{"formula": "Sc3In2N5 (scandium indium nitride)", "sg": "#139", "xc": "revTPSS", "formation energy [eV/atom]": -1.1}